Simulation summary

With DFT (r2SCAN), we obtain for FePdCu (C2/m, no. 12) (remark: metallic, and in good metals electrons carry most of the heat) a B/G of 2.95, a v_l of 5.09 km/s, a v_t of 2.46 km/s, a mean sound speed of 2.77 km/s, a Debye temp. of 351 K and a κ_min of 1.0 W/mK.
With r2SCAN+rVV10, we obtain for KLiMgBr4 (P2_1/m, no. 11) an avg. Bader charge (K) of 0.86 e, an avg. Bader charge (Li) of 0.90 e, an avg. Bader charge (Mg) of 1.69 e and an avg. Bader charge (Br) of -0.86 e.
With r2SCAN+rVV10, we obtain for C20H20N6O8Zn (P-1, no. 2) a n(Zn 3d) per atom summed over filled states of 10, a centre of gravity of the occupied Zn 3d states with respect to the top of the valence band of -3.71 eV, a n(C 2p) per atom summed over filled states of 2.6, a centre of gravity of the occupied C 2p states with respect to the top of the valence band of -5.00 eV, a n(O 2p) per atom summed over filled states of 4.9 and a centre of gravity of the occupied O 2p states with respect to the top of the valence band of -3.25 eV.
With r2SCAN+rVV10, we obtain for Cs3Ag2PdBr9 (P-3m1) an abs. cross section per particle volume (small sphere in water, 400–700 nm) of 25 μm²/μm³ and an abs. cross section per particle volume (small sphere in water, 700–1350 nm) of 20 μm²/μm³.
Calculations on BaIn6Sn2 (P4/mmm, no. 123) with DFT (r2SCAN) yield a bulk modulus of 37 GPa.
With DFT (r2SCAN), we obtain for Ta4AlC2 (Cmcm) a volume per atom of 13.8 Å³ per atom.
Calculations on Zn3InGaO6 (Cm, no. 8) with DFT (r2SCAN) yield an avg. Bader charge (Zn) of 1.31 e, an avg. Bader charge (In) of 1.95 e, an avg. Bader charge (Ga) of 1.95 e and an avg. Bader charge (O) of -1.30 e.
Calculations on Cu3CoO6 (Cmmm, no. 65) with r2SCAN+U yield a dip position in the reflection spectrum of 710 nm and a dip reflectance of 42 %.
Calculations on MgZn3S4 (I-42m, no. 121) with DFT (r2SCAN) yield a m_e* of 0.23 m₀.
With DFT (r2SCAN), we obtain for ThRu2Ge2 (I4/mmm, no. 139) a n(Ge 4s) per atom summed over filled states of 1.3, an occupied Ge 4s band centre relative to E_F of -9.43 eV, a n(Ge 4p) per atom summed over filled states of 2.7 and an occupied Ge 4p band centre relative to E_F of -3.64 eV.
With DFT (r2SCAN), we obtain for La3SbO7 (Cmcm, no. 63) an avg. Bader charge (La) of 2.16 e, an avg. Bader charge (Sb) of 3.03 e and an avg. Bader charge (O) of -1.36 e.
With r2SCAN+rVV10, we obtain for Tl2HfCl4F2 (C2/m, no. 12) an E_above_hull of 45 meV atom⁻¹, an E_coh of 4.33 eV per atom, a volumetric mass density of 6.00 g/cm³ and a formation energy per atom including spin-orbit coupling of -2.242 eV per atom.